* trigonal Ca2K2O7Si2 in P-31m: r2SCAN+rVV10 bulk modulus 105 GPa
* tetragonal GeS3Sc4 in I4/mmm: r2SCAN+rVV10 bulk modulus 100 GPa
* monoclinic P2Rh3Sr in C2/m: DFT (PBEsol) bulk modulus 164 GPa
* orthorhombic Na2S2Zn in Ibam: r2SCAN+rVV10 bulk modulus 38 GPa
* triclinic As7Cu20GeO40 in P1: r2SCAN+U bulk modulus 94 GPa
* rock-salt barium monoxide in Fm-3m: r2SCAN+rVV10 bulk modulus 79 GPa [experiment: bulk modulus = 74.06 GPa (298 K, isothermal)]
* tetragonal La2O5Re in I4/m: DFT (PBEsol) bulk modulus 145 GPa
* CaLa3Fe4O12 in Pm: r2SCAN meta-GGA bulk modulus 176 GPa
* orthorhombic AgHf16N16Sc7 in Fmmm: DFT (PBEsol) bulk modulus 174 GPa
* orthorhombic calcium bromide: r2SCAN+rVV10 bulk modulus 26 GPa
* rhombohedral Ba9O24Sc2Si6 in R-3: r2SCAN meta-GGA bulk modulus 90 GPa
* hexagonal Cu3Pm in P63/mmc: r2SCAN meta-GGA bulk modulus 86 GPa
* tetragonal As4Ga2MgSn in I-42m: r2SCAN meta-GGA bulk modulus 62 GPa
* tetragonal Ga4Li3Mn in I4/mmm: r2SCAN meta-GGA bulk modulus 48 GPa
* orthorhombic S2Sc3Se in Immm: r2SCAN meta-GGA bulk modulus 99 GPa
* TiMo2B2 in P4/mbm: r2SCAN meta-GGA bulk modulus 280 GPa
* IrTe2 in C2/m: r2SCAN meta-GGA bulk modulus 95 GPa [experiment: IrTe2 (P-3m1): bulk modulus = 126 GPa]
* Pb2CdTeO6 in P21/c: r2SCAN meta-GGA bulk modulus 99 GPa
* cubic SnW in P213: r2SCAN meta-GGA bulk modulus 178 GPa
* potassium red bronze (KMo3O9): r2SCAN meta-GGA bulk modulus 45 GPa
* hexagonal Nb3SSe3 in P63/m: r2SCAN meta-GGA bulk modulus 86 GPa
* Y7Al24TiO48 in C2: r2SCAN meta-GGA bulk modulus 166 GPa
* GaVO4 in Cmcm: r2SCAN+U bulk modulus 112 GPa
* RbLuSe2 in R-3m: r2SCAN+rVV10 bulk modulus 44 GPa
* Sc3Sn in P63/mmc: r2SCAN meta-GGA bulk modulus 72 GPa
* monoclinic C3Cr2V2 in C2/m: DFT (PBEsol) bulk modulus 240 GPa
* monoclinic Ca2Ga2GeO7 in P21: r2SCAN meta-GGA bulk modulus 94 GPa
* orthorhombic CS2Sc3 in Immm: r2SCAN meta-GGA bulk modulus 118 GPa
* ZrNi15Sb4 in P4/mmm: r2SCAN meta-GGA bulk modulus 184 GPa
* rhombohedral Fe8MnTa3 in R3m: r2SCAN meta-GGA bulk modulus 188 GPa
* trigonal In3Te4 in P-3m1: r2SCAN+rVV10 bulk modulus 26 GPa
* orthorhombic Ba2O7Ta2 in Immm: r2SCAN+rVV10 bulk modulus 127 GPa